First-principles data

A (1 0 0)-oriented surface of tetragonal CoPt<sub>2</sub> in I4/mmm (6.7 Å thick) was studied in HISS, where its DOS within ~0.2 eV of E<sub>F</sub> equals 0.296 states/eV per atom, its spin polarisation in the vicinity of the Fermi level equals 4.01 % and its largest single-site spin moment (m<sub>max</sub>) equals 2.496 μ_B.
Within optB88-vdW, a (1 0 1)-oriented surface of tetragonal Mg<sub>2</sub>Au<sub>3</sub>Bi in P4/mmm (9.5 Å thick) is found to have a DOS within ~0.2 eV of E<sub>F</sub> of 0.423 states/eV per atom.
A (1 1 0)-oriented surface of monoclinic NiAuSn<sub>3</sub> in P2<sub>1</sub>/c (9.2 Å thick) was studied in HISS, where its DOS within ~0.2 eV of E<sub>F</sub> equals 0.259 states/eV per atom.
A (1 0 0)-oriented surface of tetragonal LaGaAl<sub>3</sub> in I4mm (4.3 Å thick) was studied in HSE06 (remark: doubtful), where its DOS within ~0.2 eV of E<sub>F</sub> equals 0.526 states/eV per atom.